Relaxed structures from a DFT study of these cases:
- interstitial C in LaSi2 (I41/amd)
- interstitial C next to a vacancy of La in LaSi2 (I41/amd)
- off-center C on Si's site in LaSi2 (I41/amd)

They can include metastable forms and reference structures, such as a clean host or a free molecule. Learned potentials proposed many of the starting structures, and made any amorphous part.

A periodic cell (CLa72Si143), relaxed in r2SCAN:
216
Lattice="13.1152 -13.1152 0 -13.1152 -13.1152 0 0 -13.1152 -13.7244" pbc="T T T"
La 6.519 -32.797 -13.706
La -10.908 -28.413 -13.71
La -6.554 -28.414 -13.723
La 6.519 -28.407 -13.706
La -10.931 -24.05 -13.722
La 2.184 -24.039 -13.722
La 2.207 -19.676 -13.71
La 6.561 -19.675 -13.723
Si -0.006 -34.977 -12.561
Si -4.363 -30.602 -12.554
Si -0.012 -30.602 -12.562
Si -4.366 -26.224 -12.559
Si -0.006 -26.227 -12.561
Si 4.363 -26.221 -12.552
Si 8.748 -26.242 -12.558
Si -8.752 -21.868 -12.552
Si 8.749 -21.865 -12.559
Si -4.367 -21.847 -12.558
Si -0.019 -21.832 -12.563
Si 0.026 -17.487 -12.56
Si -0.019 -13.142 -12.563
Si 4.354 -30.602 -12.531
Si -8.737 -26.223 -12.55
Si 4.378 -21.866 -12.55
Si -4.393 -17.487 -12.514
Si 4.376 -17.487 -12.536
Si -0.008 -37.172 -11.47
Si -4.37 -32.79 -11.459
Si -0.002 -32.785 -11.465
Si -8.735 -28.409 -11.452
Si -4.37 -28.414 -11.459
Si -0.002 -28.419 -11.465
Si 8.755 -28.412 -11.46
Si 8.746 -24.051 -11.466
Si -8.744 -24.045 -11.455
Si -4.369 -24.038 -11.466
Si -0.008 -24.032 -11.47
Si 4.371 -24.044 -11.455
Si -4.36 -19.677 -11.46
Si -0.017 -19.653 -11.474
Si 4.38 -19.68 -11.452
Si -0.017 -15.321 -11.474
Si 4.36 -32.796 -11.448
Si 4.36 -28.408 -11.448
La -2.184 -30.602 -10.273
La 2.166 -30.602 -10.288
La -6.548 -26.234 -10.291
La -2.185 -26.232 -10.299
La 2.176 -26.231 -10.295
La 6.561 -26.226 -10.292
La -10.939 -21.858 -10.295
La -6.554 -21.863 -10.292
La -2.188 -21.855 -10.298
La 2.179 -21.859 -10.295
La 6.567 -21.855 -10.291
La 10.93 -21.857 -10.299
La -6.561 -17.487 -10.283
La -2.184 -17.487 -10.296
La 2.19 -17.487 -10.276
La 6.573 -17.487 -10.286
La -2.188 -13.119 -10.298
La 2.179 -13.115 -10.295
Si -0.035 -32.785 -9.123
Si -4.334 -28.429 -9.116
Si -0.035 -28.419 -9.123
Si 4.365 -28.411 -9.115
Si -4.36 -24.053 -9.127
Si -8.746 -24.048 -9.119
Si -0.007 -24.05 -9.132
Si 4.369 -24.041 -9.119
Si 8.755 -24.036 -9.127
Si -8.75 -19.678 -9.115
Si -4.368 -19.676 -9.124
Si -0.001 -19.677 -9.134
Si 4.379 -19.675 -9.116
Si 8.781 -19.66 -9.116
Si -4.368 -15.297 -9.124
Si -0.001 -15.297 -9.134
Si 4.379 -15.298 -9.116
Si -0.007 -10.924 -9.132
Si -2.186 -28.411 -7.967
Si 2.171 -28.415 -8.038
Si -6.548 -24.055 -8.031
Si -2.182 -24.053 -8.019
Si 2.175 -24.051 -8.031
Si 6.567 -24.034 -8.031
Si -10.944 -19.674 -8.038
Si -6.552 -19.679 -8.028
Si -2.184 -19.677 -8.028
Si 2.182 -19.679 -8.031
Si 6.577 -19.67 -8.032
Si 10.929 -19.678 -7.967
Si -6.552 -15.295 -8.028
Si -2.184 -15.297 -8.028
Si 2.182 -15.294 -8.031
Si 6.577 -15.304 -8.032
Si -2.182 -10.921 -8.019
Si 2.175 -10.923 -8.031
La 0.021 -30.602 -6.871
La -4.359 -26.258 -6.853
La -0.001 -26.247 -6.865
La 4.378 -26.225 -6.861
La -8.737 -21.864 -6.861
La -4.363 -21.871 -6.861
La -0.005 -21.87 -6.865
La 4.367 -21.862 -6.861
La 8.756 -21.831 -6.853
La -8.734 -17.487 -6.862
La -4.369 -17.487 -6.862
La -0.003 -17.487 -6.866
La 4.366 -17.487 -6.865
La -4.363 -13.102 -6.861
La -0.005 -13.104 -6.865
La 4.367 -13.111 -6.861
La -0.001 -8.727 -6.865
La 8.757 -17.487 -6.828
Si 2.216 -28.415 -5.706
Si -6.552 -24.051 -5.695
Si -2.184 -24.114 -5.68
Si 2.183 -24.053 -5.695
Si 6.563 -24.038 -5.695
Si -10.899 -19.674 -5.706
Si -6.548 -19.68 -5.692
Si -2.185 -19.673 -5.69
Si 2.178 -19.678 -5.696
Si 6.54 -19.675 -5.697
Si -6.548 -15.294 -5.692
Si -2.185 -15.301 -5.69
Si 2.178 -15.296 -5.696
Si 6.54 -15.299 -5.697
Si -2.184 -10.86 -5.68
Si 2.183 -10.921 -5.695
Si -2.179 -28.661 -5.565
Si 10.936 -19.428 -5.565
Si -2.186 -26.373 -4.608
Si 2.198 -26.233 -4.6
Si -6.546 -21.869 -4.599
Si -2.183 -21.879 -4.61
Si 2.175 -21.869 -4.602
Si 6.549 -21.86 -4.598
Si -10.915 -17.487 -4.603
Si -6.548 -17.487 -4.604
Si -2.184 -17.487 -4.595
Si 2.177 -17.487 -4.607
Si 6.545 -17.487 -4.614
Si -6.546 -13.105 -4.599
Si -2.183 -13.095 -4.61
Si 2.175 -13.105 -4.602
Si 6.549 -13.113 -4.598
Si 2.198 -8.741 -4.6
Si -2.186 -8.601 -4.608
Si 10.975 -17.487 -3.703
La 0.093 -28.413 -3.43
La -4.365 -24.073 -3.431
La -0.003 -24.072 -3.431
La 4.372 -24.045 -3.431
La -8.728 -19.676 -3.429
La -4.369 -19.678 -3.429
La 0 -19.677 -3.431
La 4.347 -19.68 -3.435
La 8.689 -19.635 -3.397
La -8.728 -15.298 -3.429
La -4.369 -15.296 -3.428
La 0 -15.297 -3.431
La 4.347 -15.293 -3.435
La 8.689 -15.339 -3.397
La -4.365 -10.901 -3.431
La -0.003 -10.902 -3.431
La 4.372 -10.929 -3.431
La 0.093 -6.56 -3.43
Si -2.185 -21.876 -2.273
Si 2.177 -21.869 -2.266
Si -10.879 -17.487 -2.261
Si -6.565 -17.487 -2.267
Si -2.187 -17.487 -2.259
Si 2.197 -17.487 -2.268
Si 6.462 -17.487 -2.276
Si 10.936 -13.176 -2.272
Si -10.911 -13.11 -2.257
Si -6.549 -13.105 -2.264
Si -2.185 -13.098 -2.273
Si 2.177 -13.105 -2.266
Si 6.548 -13.117 -2.26
Si 6.566 -8.753 -2.264
Si -6.567 -8.741 -2.26
Si -2.179 -8.683 -2.272
Si 2.204 -8.748 -2.257
C 10.019 -17.487 -2.151
Si 0.009 -26.253 -1.169
Si -4.367 -21.871 -1.172
Si -0.006 -21.87 -1.172
Si 4.36 -21.864 -1.165
Si -4.379 -17.487 -1.167
Si 0.004 -17.487 -1.174
Si -8.733 -13.112 -1.163
Si -4.367 -13.103 -1.172
Si -0.006 -13.104 -1.172
Si 4.36 -13.11 -1.165
Si 8.742 -13.146 -1.169
Si -4.373 -8.712 -1.169
Si 0.009 -8.721 -1.169
Si 4.382 -8.747 -1.163
Si 0.071 -4.372 -1.176
Si -8.734 -17.487 -1.143
Si 4.358 -17.487 -1.141
Si 8.552 -17.487 -1.103
La -2.212 -6.407 -0.107
La -2.212 -2.336 -0.107
La -2.188 -19.677 -0.003
La 2.18 -19.675 -0.001
La -2.188 -15.296 -0.003
La 2.18 -15.299 -0.001
La 10.929 -10.953 -0.012
La -6.558 -10.923 0.001
La -2.186 -10.905 -0.012
La 6.557 -10.935 0.001

A periodic cell (CLa72Si143), relaxed in r2SCAN:
216
Lattice="13.1152 -13.1152 0 -13.1152 -13.1152 0 0 -13.1152 -13.7244" pbc="T T T"
La -10.841 -28.379 -13.666
La 2.274 -19.71 -13.666
Si -4.34 -17.487 -12.655
Si 0.001 -34.996 -12.567
Si -4.372 -30.602 -12.572
Si 0.004 -30.602 -12.569
Si 4.371 -30.602 -12.575
Si 4.385 -26.252 -12.566
Si -4.368 -26.196 -12.561
Si 0.001 -26.208 -12.567
Si 8.747 -21.893 -12.561
Si -8.73 -21.837 -12.566
Si 0.011 -21.838 -12.551
Si 0.011 -13.136 -12.551
Si 8.774 -26.327 -12.549
Si -8.721 -26.196 -12.548
Si 4.394 -21.893 -12.548
Si -4.342 -21.762 -12.549
Si 4.39 -17.487 -12.499
Si 0.08 -17.487 -12.315
Si 0 -37.179 -11.468
Si -4.369 -32.802 -11.495
Si 0.002 -32.799 -11.488
Si 4.377 -32.779 -11.467
Si -4.369 -28.402 -11.495
Si 0.002 -28.405 -11.488
Si 4.377 -28.425 -11.467
Si 4.38 -24.073 -11.465
Si 8.753 -24.108 -11.479
Si -8.735 -24.016 -11.465
Si -4.362 -23.981 -11.479
Si 0 -24.025 -11.468
Si -4.339 -19.573 -11.45
Si -4.339 -15.401 -11.45
Si -8.707 -28.394 -11.44
Si 0.044 -19.697 -11.385
Si 4.408 -19.695 -11.44
Si 0.044 -15.276 -11.385
La -2.187 -30.602 -10.33
La 2.187 -30.602 -10.306
La 6.569 -26.258 -10.299
La -6.55 -26.195 -10.302
La -2.187 -26.206 -10.318
La 2.19 -26.235 -10.304
La -10.926 -21.854 -10.304
La 2.203 -21.88 -10.277
La 6.565 -21.894 -10.302
La 10.928 -21.883 -10.318
La -6.546 -21.831 -10.299
La -2.176 -21.836 -10.285
La -6.543 -17.487 -10.294
La 6.57 -17.487 -10.302
La -2.176 -13.138 -10.285
La 2.203 -13.094 -10.277
La -2.175 -17.487 -10.234
La 2.237 -17.487 -10.207
Si 0.003 -32.796 -9.155
Si -4.383 -28.391 -9.167
Si 0.003 -28.408 -9.155
Si 8.732 -19.698 -9.167
Si 4.369 -28.424 -9.129
Si 4.375 -24.073 -9.128
Si 8.743 -24.07 -9.14
Si -8.74 -24.016 -9.128
Si -4.372 -24.019 -9.14
Si -0.002 -24.044 -9.129
Si -8.746 -19.665 -9.129
Si -4.367 -19.677 -9.108
Si 0.015 -19.687 -9.061
Si 4.37 -19.703 -9.116
Si -4.367 -15.297 -9.108
Si 0.015 -15.287 -9.061
Si 4.37 -15.271 -9.116
Si -0.002 -10.93 -9.129
Si -2.2 -28.403 -8.097
Si 6.543 -19.695 -8.056
Si 10.916 -19.686 -8.097
Si 6.543 -15.279 -8.056
Si 2.182 -28.419 -8.037
Si 2.183 -24.068 -8.028
Si 6.555 -24.071 -8.036
Si -6.56 -24.018 -8.036
Si -2.192 -24.047 -8.031
Si -10.934 -19.67 -8.037
Si -6.562 -19.663 -8.027
Si -2.185 -19.681 -7.997
Si 2.191 -19.704 -7.995
Si -6.562 -15.31 -8.027
Si -2.185 -15.293 -7.997
Si 2.191 -15.269 -7.995
Si -2.192 -10.927 -8.031
Si 2.183 -10.906 -8.028
La -0.018 -30.602 -6.909
La -4.394 -26.216 -6.89
La -0.019 -26.245 -6.869
La 4.359 -26.248 -6.856
La -4.377 -21.859 -6.855
La 4.359 -21.892 -6.864
La 8.721 -21.873 -6.89
La -8.756 -21.841 -6.856
La -8.758 -17.487 -6.859
La 4.342 -17.487 -6.887
La 8.696 -17.487 -6.95
La -4.377 -13.115 -6.855
La 4.359 -13.082 -6.864
La -0.019 -8.729 -6.869
La -0.008 -21.884 -6.841
La -4.375 -17.487 -6.844
La -0.003 -17.487 -6.827
La -0.008 -13.089 -6.841
Si -2.241 -28.417 -5.774
Si 10.874 -19.672 -5.774
Si 2.143 -28.434 -5.695
Si -2.199 -24.07 -5.692
Si 2.172 -24.08 -5.689
Si 6.552 -24.056 -5.699
Si -6.563 -24.033 -5.699
Si -10.973 -19.655 -5.695
Si -6.567 -19.674 -5.689
Si -2.19 -19.681 -5.664
Si 2.174 -19.694 -5.669
Si 6.509 -19.677 -5.731
Si -6.567 -15.3 -5.689
Si -2.19 -15.293 -5.664
Si 2.174 -15.279 -5.669
Si 6.509 -15.297 -5.731
Si -2.199 -10.904 -5.692
Si 2.172 -10.893 -5.689
Si 10.861 -17.487 -4.789
Si 6.507 -17.487 -4.652
Si -2.209 -26.264 -4.617
Si 2.151 -26.267 -4.591
Si -6.561 -21.859 -4.595
Si -2.198 -21.881 -4.591
Si 2.173 -21.892 -4.596
Si 6.533 -21.876 -4.617
Si -10.957 -17.487 -4.613
Si -6.566 -17.487 -4.595
Si -2.192 -17.487 -4.58
Si 2.188 -17.487 -4.607
Si -6.561 -13.115 -4.595
Si -2.198 -13.093 -4.591
Si 2.173 -13.082 -4.596
Si 6.533 -13.098 -4.617
Si -2.209 -8.709 -4.617
Si 2.151 -8.706 -4.591
La 8.64 -19.704 -3.524
La 8.64 -15.27 -3.524
La -0.116 -28.588 -3.387
La -4.38 -24.08 -3.421
La -0.014 -24.09 -3.424
La 4.363 -24.057 -3.433
La -8.75 -19.675 -3.432
La -4.385 -19.679 -3.421
La 0.001 -19.686 -3.42
La 4.36 -19.688 -3.449
La -8.75 -15.299 -3.432
La -4.385 -15.295 -3.421
La 0.001 -15.287 -3.42
La 4.36 -15.286 -3.449
La -4.38 -10.894 -3.421
La -0.014 -10.884 -3.424
La 4.363 -10.917 -3.433
La -0.116 -6.386 -3.387
Si 10.381 -17.487 -2.47
Si -2.191 -21.885 -2.259
Si 2.186 -21.876 -2.264
Si 6.55 -21.853 -2.276
Si -10.834 -17.487 -2.264
Si -6.6 -17.487 -2.261
Si 2.218 -17.487 -2.276
Si 6.585 -17.487 -2.307
Si 10.919 -13.196 -2.277
Si -10.94 -13.145 -2.26
Si -6.558 -13.102 -2.26
Si -2.191 -13.089 -2.259
Si 2.186 -13.098 -2.264
Si 6.55 -13.121 -2.276
Si 6.557 -8.756 -2.26
Si -2.196 -8.663 -2.277
Si 2.176 -8.713 -2.26
Si -2.182 -17.487 -2.248
C -1.136 -4.372 -1.719
Si 0 -26.309 -1.171
Si -4.373 -21.884 -1.169
Si 0 -21.887 -1.174
Si 4.373 -21.86 -1.178
Si -4.397 -17.487 -1.18
Si 0.026 -17.487 -1.176
Si 4.397 -17.487 -1.19
Si 8.75 -13.219 -1.167
Si -8.738 -13.105 -1.165
Si -4.373 -13.089 -1.169
Si 0 -13.087 -1.174
Si 4.373 -13.114 -1.178
Si 4.378 -8.754 -1.165
Si 0 -8.665 -1.171
Si -4.365 -8.64 -1.167
Si -8.743 -17.487 -1.113
Si 0.378 -4.372 -0.858
La -2.182 -19.686 -0.014
La 2.197 -19.679 -0.009
La 6.546 -19.649 -0.006
La -6.558 -15.29 -0.001
La -2.182 -15.288 -0.014
La 2.197 -15.295 -0.009
La 6.546 -15.324 -0.006
La 6.57 -10.965 -0.005
La 10.931 -10.986 -0.015
La -10.923 -10.943 -0.005
La -6.545 -10.894 -0.005
La -2.184 -10.872 -0.015
La 2.192 -10.916 -0.005
La 6.557 -6.569 -0.001
La -2.064 -6.402 -0.031
La -2.064 -2.342 -0.031
